We ran r²SCAN on cubic Nb6VGa (Pm-3) and found that its local magnetic moment on V is 1.20 μ_B.
When orthorhombic BaTa2F11 (Ibam) is calculated with r²SCAN, the local magnetic moment on Ta is 0.20 μ_B.
When trigonal CdMnPuO6 (P-31c) is calculated with r²SCAN+U, the local magnetic moment on Mn is 2.60 μ_B, the local magnetic moment on Pu is 2.24 μ_B and the local magnetic moment on O is -0.10 μ_B.
When tetragonal CrMn2FeN (P4/mmm) is calculated with r²SCAN, the local magnetic moment on Cr is -2.35 μ_B, the local magnetic moment on Mn is 2.99 μ_B and the local magnetic moment on Fe is 2.90 μ_B.
We ran r²SCAN on tetragonal Co4Ni (I4/m) and found that its local magnetic moment on Co is 1.97 μ_B and its local magnetic moment on Ni is 0.73 μ_B.
When rhombohedral KSiF6 (R-3m) is calculated with r²SCAN, the local magnetic moment on F is 0.16 μ_B.
When tetragonal CrFe3Rh12 (P4/mmm) is calculated with r²SCAN, the local magnetic moment on Cr is -2.60 μ_B.
We ran r²SCAN+U on Fe2CrO4 (P41) and found that its local magnetic moment on Cr is 2.36 μ_B.